At the r2SCAN+SOC level, In-site Hg in TiAl3-type Pd$_{3}$In (on 1 of 8 sublattice sites) shows a N(E) within ~0.4 eV of E$_{F}$ of 0.519 states/eV per atom.
At the HSE06 level, MoRu$_{2}$Co (Pmm2, no. 25) shows a N(E) within ~0.4 eV of E$_{F}$ of 0.552 states/eV per atom.
At the r2SCAN level, a neutral vacancy on the Nb sublattice in K$_{2}$NbSnO$_{6}$ (Fm$\bar{3}$m, no. 225) (periodic cell with 40 atoms) shows a N(E) within ~0.4 eV of E$_{F}$ of 0.826 states/eV per atom.
At the HSE06+D3(BJ) level, Te-site S (site 2 of 5) in TiPt$_{4}$Se$_{5}$Te$_{5}$ (P3m1, no. 156) (on 1 of 15 sublattice sites) shows a N(E) within ~0.4 eV of E$_{F}$ of 0.266 states/eV per atom, a spin polarization P close to the Fermi level of 21.59 %, a net spin magnetic moment per cell of 0.858 Bohr magnetons and a maximum local spin moment of 0.288 Bohr magnetons.